Within HISS, substitutional B on the Be site (BBe) in wurtzite BeO (space group P6_3mc) (spin state with total moment 0 μB for defect charge -1 and 1 μB for defect charge -2) (remark: it has rearranged away from the named sites; one charge is never the lowest (negative U); such values missed their lab check) is found to have an energy released on relaxing charge state -1 from the equilibrium geometry of charge state -2 to its own of 2.73 eV. Within HSE06 on r2SCAN geometries, an O atom (bonded to 2 In and 2 Ga; 3.15 Å from the defect) at an O vacancy (charge +2; the missing O was bonded to 3 Ga; nearest metals Ga at 1.7 Å, Ga at 2.1 Å, Ga at 2.2 Å, Ga at 2.5 Å and Ga at 3.3 Å) in indium gallium oxide (amorphous, 1 In per 5 Ga) (remark: such values missed their lab check; a learned potential made the glass) is found to have a ¹⁷O NMR quadrupolar coupling parameter C_Q of 2.01 MHz. Within DFT-r2SCAN, N on O's site in Cu2O (space group Pn-3m) (net spin 1 μB at charge 0 and 0 μB at charge -1) is found to have a ΔQ in the one-dimensional configuration coordinate diagram (0/-1) of 1.53 amu^½ Å and a largest single-atom relaxation between charge states 0 and -1 of 0.06 Å. A C atom (in C6H5S; bonded to H and 2 C, and to Ru of the surface; C-C 1.43 to 1.44 Å, C-surface Ru 2.55 Å; one of 2 alike) of reacted PhSH (split into C6H5S (on Ru) and H (on Ru)) on bare Ru(0001) (coverage 0.99 per nm²) was studied in PBEsol ΔSCF on r2SCAN+rVV10 geometries (remark: not checked against measurements; other products may be lower), where its core-level C 1s binding-energy shift (relative to C bonded to H and 2 C in gaseous PhSH, a weighted mean over 3 such atoms, after adding the adsorbate-free surface's work function) equals -0.49 eV. An N atom (bonded to 2 C and Zr; N-C 1.44 to 1.45 Å, N-Zr 2.05 Å) of intact adsorbed Zr(NMe2)4 on bare Cu(111) slab (surface concentration Γ = 0.67 nm⁻²) was studied in r2SCAN ΔSCF on r2SCAN+rVV10 geometries (remark: not checked against measurements), where its N 1s binding energy plus the adsorbate-free surface's work function, minus the 1s binding energy of N bonded to 2 C and Zr in gas-phase Zr(NMe2)4 equals -0.07 eV, its initial-state part of the N 1s shift (relative to N bonded to 2 C and Zr in gaseous Zr(NMe2)4, after adding the adsorbate-free surface's work function) equals 1.96 eV and its final-state (screening) part of the N 1s shift (relative to N bonded to 2 C and Zr in gaseous Zr(NMe2)4, after adding the adsorbate-free surface's work function) equals -2.03 eV. Within DFT-r2SCAN, Ga_Si at the perfect screw dislocation in Si (space group Fd-3m) (Burgers vector 1/2⟨110⟩, line along ⟨110⟩, core structure: glide set, reconstructed with a double period, one defect per 15.4 Å of line) is found to have a nearest-neighbor distance of Ga at the dislocation core, charge state -1 of 2.36 Å, a q_Löwdin(Ga) at the dislocation core, defect charge q = -1 of -0.23 e, a distance of the lowest-energy site from the dislocation core centre, charge state -1 of 1.0 Å and an excess Voronoi cell volume in the defect-free core at its preferred segregation site (charge state -1) of 4.7 %. Within r2SCAN+rVV10, a surface O atom (bonded to 2 Ga, and to Sn of the adsorbate; 1.7 Å below the adsorbate-free surface's top heavy atom; one of 2 alike) beside the adsorbed product of the step O-H* + O-Sn(NMe2)3* → (O)2Sn(NMe2)2* + HNMe2 (earlier: Sn(NMe2)4 binds at O-H and loses NMe2 as HNMe2) on OH-terminated β-Ga2O3(010) with 5.8 terminal and 5.8 bridging hydroxyls per nm² (surface concentration Γ = 0.73 nm⁻²) (remark: the product may have lower forms) is found to have a smallest bond length d(O–Ga) of 1.85 Å, an O-Ga bond length (max) of 1.89 Å and an O(surface)-Sn(adsorbate) bond distance of 2.20 Å. Within ωB97M-V//ωB97X-D3(BJ), the vapor-phase ligand redistribution MoF5 + Al(N(CH3)2)3 → Mo(N(CH3)2)F4 + Al(N(CH3)2)2F is found to have an Eckart κ(T) for the highest transition state at T = 100 °C of 1, an Eckart κ(T) for the highest transition state at T = 200 °C of 1, an Eckart κ(T) for the highest transition state at T = 300 °C of 1 and an Eckart κ(T) for the highest transition state at T = 400 °C of 1. Within DFT-PBEsol, S substituting for Co at the Σ11 (113)[1-10] symmetric tilt grain boundary in fluorite CoSi2 (1.07 solute atoms per nm²) (remark: not checked against measurements) is found to have a segregation energy relative to the equivalent site in bulk CoSi2 (negative if bound), most stable site of -0.64 eV. the CH3CH2CH* → CH3CH2C* + H* step on a η2-CuAl(001) slab with Al/Cu termination, Miller indices referred to axes b < c < a was studied in optB88-vdW//rev-vdW-DF2 (remark: the same calculation in rev-vdW-DF2 missed its lab check), where its forward barrier Ea,fwd, referenced to the adsorbed reactant equals 1.73 eV. A Ti atom (bonded to 5 N at 2.06 to 2.15 Å and 1 O at 2.12 Å; bonded to the added O; 2.2 Å into the electrode from the electrode's outer plane) at O on N's site (in the electrode's outer plane) in a stack of amorphous SiO2 capacitor with TiN(001) electrodes and 1.7 excess O atoms per nm² was studied in LAK ΔSCF on r2SCAN geometries (remark: atoms' shifts narrowly missed their lab check; one small model of the interface), where its EB(Ti 2p, with defect) − EB(Ti 2p, same atom without defect) equals 0.04 eV. Within r2SCAN-D4//ωB97X-D3(BJ), the gas-phase dissociative ionization e⁻ + PdCpH → PdH⁺ + Cp + 2 e⁻ (remark: not checked against measurements) is found to have a thermochemical threshold Eth(0 K) of 10.97 eV.